Computed values

Calculations on SrInAlTe₄ (P4/nbm) with r2SCAN yield a lowest Γ-point phonon frequency excluding acoustic modes (imaginary reported as negative) of 43.13 cm⁻¹, an orientation-averaged phonon thermal conductivity at room temperature of 1.544 W/m-K, a phonon thermal conductivity κ_ph in the plane normal to c at room temperature of 1.136 W/m-K, a lattice thermal conductivity parallel to c (300 K) of 2.362 W/m-K and a directionally averaged lattice thermal conductivity at room temperature without isotope scattering of 1.559 W/m-K.

Calculations on Ba₂CaF₆ (Immm) with SevenNet-0 (machine-learned potential) yield an average volume per atom of 18.4 Å³/atom.

With PBEsol, we obtain for L12 CrPt₃ (-1.5% (001) biaxial strain) (remark: without LO-TO splitting) an ω_max(Γ) of 218 cm⁻¹.

With CHGNet 0.3.0+D3(BJ) (machine-learned potential), we obtain for HfVI₆ (C2/m) (+0.75% (0001) biaxial strain) a Γ-point frequency of the computational cell's topmost phonon branch of 136.9 cm⁻¹, a strain energy of 0.217 meV/atom and a direction-averaged in-plane stress σ_ip (positive for tension) of 0.145 GPa.